According to G0W0@ωB97X-D3(BJ)//ωB97X-D3(BJ), gaseous TiCl3 (name: titanium trichloride) (remark: not checked against measurements) has an E_B of occupied level 7 (numbered from the HOMO, degenerate levels grouped) of 14.0 eV and an E_B of occupied level 8 (numbered from the HOMO, degenerate levels grouped) of 24.8 eV.
At the PW6B95-D3(BJ)//ωB97X-D3(BJ) level, the gas-phase abstraction Cu(dmap)_2 + CH3 → Cu(CH3N(CH3)CH2C(CH3)O)(dmap) + CH4, dmap = 1-dimethylamino-2-propoxide (dmap: 1-dimethylamino-2-propoxide) (remark: the same calculation in ωB97M-V missed its lab check on activation energies; spin-contaminated) shows an activation enthalpy ΔH‡ at 298 K for the singlet pathway from isolated reactants of 10.1 kJ/mol.
According to HSE06 on r²SCAN geometries, an O atom (bonded to 3 Ga at 1.84 to 1.97 Å) (the lower in coupling of 2 such) in glassy Ga2O3 (defect-free, quenched sample 7) (remark: such values missed their lab check; a learned potential made the glass) has a C_Q (e²qQ/h) of ¹⁷O of 5.70 MHz.
According to r²SCAN+rVV10//rev-vdW-DF2, the reaction MoO2F2* → MoOF2* + O* on Mo(110) precovered with 10.7 CO per nm² (1.12 nm² cell) (remark: the same calculation in rev-vdW-DF2 missed its lab check on clean surfaces' barriers; the layer rearranges into a higher form than its reference, and a lower one may exist) has a reaction barrier measured from the adsorbed reactant of 1.29 eV.
According to r²SCAN+rVV10, the band of the bend of OH bonded to two Al (the 3rd highest in wavenumber of 3 such; 2 modes per cell) at the reacting site before the step Ru(dmbd)(CO)3 → Ru(dmbd)(CO)2* + CO (dmbd = 2,3-dimethylbutadiene) on hydroxylated α-Al2O3(0001), with 15.3 bridging OH per nm² (1.4 nm² cell) (remark: such values missed their lab check in r2SCAN+rVV10; less sure, as it couples to atoms that were held) has an intensity-weighted average harmonic wavenumber of 763 cm-1 and a harmonic frequency with H replaced by D of 610 cm-1.
According to harmonic transition-state theory on r²SCAN+rVV10//rev-vdW-DF2, the elementary step AlI3* → AlI2* + I* on the Al/Sc-terminated Al3Sc(111) surface precovered by 2.5 Me-amd nm⁻² (2.03 nm² cell, Me-amd: N,N'-dimethylacetamidinate) (remark: the same calculation in rev-vdW-DF2 missed its lab check on clean surfaces' barriers; an adsorbed state may be short-lived; it may split as it lands; may be too fast, as any rise to the separated fragments isn't counted) has a log₁₀ of the forward rate constant k_f (s⁻¹) at 200 °C of 11.4, a log₁₀ of the forward rate constant k_f (s⁻¹) at 300 °C of 11.6 and a log₁₀ of the forward rate constant k_f (s⁻¹) at 400 °C of 11.8.
At the LAK with a full core hole on r²SCAN geometries level, an O atom (neighbours Ga at 1.82 Å (which has 4 O), Ga at 1.82 Å (4 O), Zn at 1.93 Å (4 O)) in a-Ga-Zn-O (cation ratio Ga:Zn = 1:2) (defect-free, quenched sample 6, 1 eV broadening, energy scale calibrated to ZnO's measured peak) (remark: not checked against measurements; a learned potential made the glass) shows an O K-edge σ_abs at peak 1 of 3 of 1.04 Mb, an O K-edge absorption cross section at the 2nd of 3 peaks of 1.03 Mb and an O K-edge absorption cross section at the 3rd of 3 peaks of 0.50 Mb.
At the DD-r²SCAN level, Ta replacing Hf paired with N replacing O (Ta_{Hf}–N_{O}) in monoclinic hafnium(IV) oxide (on the O site with 3 Hf neighbours at a mean 2.08 Å, net spin 0 μB at charge +2 and 1 μB at charge +1) (remark: one charge is never the lowest (negative U); a lower electronic state was found; the carrier changes its orbital on the way; one vibration describes it poorly; such barriers missed their lab check, and real ones can be far lower) shows a Marcus-theory energy barrier to electron capture, initial charge +2 of 0.27 eV.
According to r²SCAN, Sn replacing Ga paired with B replacing Ga (Sn_{Ga}–B_{Ga}) in wurtzite gallium mononitride (charge +1, atom: B with 4 N at 1.63 to 1.69 Å, part of the defect) has a QTAIM atomic charge of B in the ground state of 2.18 e.
At the r²SCAN level, polar orthorhombic (Pca21) HfO2 with Al on 6.25% of the cation sites and Mo on 3.12% of the cation sites (stress-free, one quasi-random Hf29Al2MoO64 cell) (remark: not checked against measurements) shows a lattice parameter a of 5.277 Å, a b-axis lattice parameter of 4.999 Å and a c-axis length of 5.042 Å.
At the rev-vdW-DF2 level, CoCl2 adsorbed on the CH3-precovered Si-terminated CoSi2(111) surface (5.4 CH3/nm²) (1.12 nm² cell) (remark: this method missed its lab check on clean surfaces; the surface itself rearranges; the layer rearranges into a lower form than its reference) shows an adsorption energy ΔE_ads (exothermic negative) of -3.99 eV and a ΔΔE_ads vs. clean surface (positive = weaker binding) of -0.43 eV.
At the GGA-PBEsol level, polar orthorhombic (Pca21) Hf0.5Zr0.5O2 with Y on 3.12% of the cation sites and F on 1.56% of the anion sites (stress-free, one quasi-random Zr16Hf15YO63F cell, single domain, axis 1 the long one and 3 along the polarization as counted from fluorite) (remark: not checked against measurements) shows an elastic modulus C44 of 85 GPa, an elastic modulus C55 of 86 GPa and an elastic modulus C66 of 123 GPa.